DFT results

Ti2WC2 (space group P4/mbm); DFT-PBEsol; lowest optical phonon frequency at Γ (imaginary shown as negative): 156.9 cm^-1
Zn2SnAs3 (space group Cm); MACE-MPA-0 (machine-learned potential); lowest optical phonon frequency at Γ (imaginary shown as negative): 60.22 cm^-1
YLuIn2Al4 (space group P4/mmm); DFT-PBEsol; lowest optical phonon frequency at Γ (imaginary shown as negative): 83.75 cm^-1
Y3Cu4Al2 (space group C2/m); hybrid DFT (HSE06); lowest optical phonon frequency at Γ (imaginary shown as negative): 77.97 cm^-1
ScHf2As (space group Cmcm); DFT-PBEsol; lowest optical phonon frequency at Γ (imaginary shown as negative): 74.09 cm^-1
Zn2SiO4 (space group I4/mmm); MACE-MPA-0 (machine-learned potential); lowest optical phonon frequency at Γ (imaginary shown as negative): -177.9 cm^-1
YPd2Ge2 (space group P4/nmm); DFT-PBEsol; lowest optical phonon frequency at Γ (imaginary shown as negative): 53.15 cm^-1
V2RuNi3 (space group P4/mmm); hybrid DFT (HSE06); lowest optical phonon frequency at Γ (imaginary shown as negative): 97.04 cm^-1